DFT results

K2MnF4 (space group I4/mmm) by PBE -> net magnetization 0.00 Bohr magnetons per atom